DFT results

Interstitial Ag in Ba2Mg(AsO4)2 (P21/c) was studied in r2SCAN (remark: may include the filling of a band), where its single-atom silver binding energy in the host equals -3.05 eV. Interstitial Ag in Sr3W2O9 (C2/c) was studied in r2SCAN (remark: may include the filling of a band, for that concentration alone), where its single-atom silver binding energy in the host equals -4.87 eV. Within r2SCAN, an interstitial silver atom in monoclinic zirconia (remark: may include the filling of a band) is found to have a single-atom silver binding energy in the host of -5.78 eV. An interstitial silver atom in KBS2 (potassium metathioborate) (R-3c, No. 167) was studied in r²SCAN+rVV10, where its single-atom silver binding energy in the host equals -2.10 eV, its change in cell volume induced by one extra silver atom equals 8.4 Å³ and its net cell magnetic moment change ΔM for one added Ag atom equals 1 μ_B. An interstitial silver atom in D022 titanium trialuminide was studied in r2SCAN (remark: with the framework broken), where its single-atom silver binding energy in the host equals -2.42 eV. Within r2SCAN, an interstitial silver atom in beta-cadmium diphosphide (P4_32_12, No. 96) (remark: may include the filling of a band) is found to have a single-atom silver binding energy in the host of -1.97 eV. An interstitial silver atom in Ru2Ge3 (P-4c2, No. 116) was studied in r2SCAN (remark: may include the filling of a band), where its single-atom silver binding energy in the host equals -3.09 eV. Within r2SCAN, an interstitial silver atom in NbGe (P2_13, No. 198) is found to have a single-atom silver binding energy in the host of -3.13 eV, a change in cell volume induced by one extra silver atom of 21.3 Å³ and a net cell magnetic moment change ΔM for one added Ag atom of 0.00 μ_B. Interstitial Ag in SrGa2Si2O8 (C2/c) was studied in r2SCAN, where its single-atom silver binding energy in the host equals -3.35 eV and its net cell magnetic moment change ΔM for one added Ag atom equals 0.00 μ_B. Within r²SCAN+rVV10, the silver self-interstitial in AgIn3P2Te2 (P-4m2, No. 115) (remark: may include the filling of a band) is found to have a single-atom silver binding energy in the host of -1.29 eV. An interstitial silver atom in Hg3ZnSe4 (I-42m, No. 121) was studied in r²SCAN+rVV10, where its single-atom silver binding energy in the host equals -1.22 eV, its change in cell volume induced by one extra silver atom equals 18.1 Å³ and its net cell magnetic moment change ΔM for one added Ag atom equals 0.00 μ_B. An interstitial silver atom in α-zinc phosphate was studied in r2SCAN, where its single-atom silver binding energy in the host equals -2.36 eV, its change in cell volume induced by one extra silver atom equals 26.1 Å³ and its net cell magnetic moment change ΔM for one added Ag atom equals 0.99 μ_B. An interstitial silver atom in Li3BS3 (lithium orthothioborate) (Pnma, No. 62) was studied in r²SCAN+rVV10, where its single-atom silver binding energy in the host equals -2.44 eV, its change in cell volume induced by one extra silver atom equals 5.1 Å³ and its net cell magnetic moment change ΔM for one added Ag atom equals 1 μ_B. An interstitial silver atom in perovskite gadolinium orthogallate was studied in r2SCAN (remark: with the framework broken), where its single-atom silver binding energy in the host equals -7.69 eV. Interstitial Ag in Ba6La2Fe4O15 (Cc) was studied in r²SCAN+U, where its single-atom silver binding energy in the host equals -3.02 eV, its change in cell volume induced by one extra silver atom equals 24.7 Å³ and its net cell magnetic moment change ΔM for one added Ag atom equals 1 μ_B. Within r²SCAN+rVV10, an interstitial silver atom in HgCd3Te4 (I-42m, No. 121) (remark: may include the filling of a band) is found to have a single-atom silver binding energy in the host of -1.46 eV. An interstitial silver atom in hexagonal strontium aluminate (P6_3, No. 173) was studied in r2SCAN, where its single-atom silver binding energy in the host equals -3.15 eV, its change in cell volume induced by one extra silver atom equals 5.5 Å³ and its net cell magnetic moment change ΔM for one added Ag atom equals 1 μ_B. An interstitial silver atom in Zn5Te4Se (P3m1, No. 156) was studied in r²SCAN+rVV10 (remark: may include the filling of a band), where its single-atom silver binding energy in the host equals -2.07 eV. An interstitial silver atom in Hg2ZnSe3 (Cc, No. 9) was studied in r²SCAN+rVV10, where its single-atom silver binding energy in the host equals -1.30 eV, its change in cell volume induced by one extra silver atom equals 19.0 Å³ and its net cell magnetic moment change ΔM for one added Ag atom equals 0.00 μ_B. Within r²SCAN+rVV10, interstitial Ag in VTe4 (P4/mcc) is found to have a single-atom silver binding energy in the host of -0.33 eV, a change in cell volume induced by one extra silver atom of -1.4 Å³ and a net cell magnetic moment change ΔM for one added Ag atom of 5 μ_B. Within r²SCAN+U, an interstitial silver atom in Ba2NiUO6 (Fm-3m, No. 225) is found to have a single-atom silver binding energy in the host of -4.21 eV, a change in cell volume induced by one extra silver atom of 24.5 Å³ and a net cell magnetic moment change ΔM for one added Ag atom of 1 μ_B. Within r2SCAN, interstitial Ag in CrB-type YSi (Cmcm) is found to have a single-atom silver binding energy in the host of -2.90 eV, a change in cell volume induced by one extra silver atom of 22.9 Å³ and a net cell magnetic moment change ΔM for one added Ag atom of 0.00 μ_B. An interstitial silver atom in HfSi2O6 (C2/c, No. 15) was studied in r2SCAN, where its single-atom silver binding energy in the host equals -3.62 eV, its change in cell volume induced by one extra silver atom equals 14.3 Å³ and its net cell magnetic moment change ΔM for one added Ag atom equals 1 μ_B. An interstitial silver atom in SrZnO2 (strontium zinc oxide) (Pnma, No. 62) was studied in r2SCAN, where its single-atom silver binding energy in the host equals -4.65 eV, its change in cell volume induced by one extra silver atom equals 35.4 Å³ and its net cell magnetic moment change ΔM for one added Ag atom equals 0.00 μ_B.